When Hf4N2AsSb (space group P-6m2) is calculated with mBEEF, the volume is 16 Å³/atom. When WCo2Ni (space group P4/mmm) is calculated with DFT (PBEsol), the volume is 11 Å³/atom.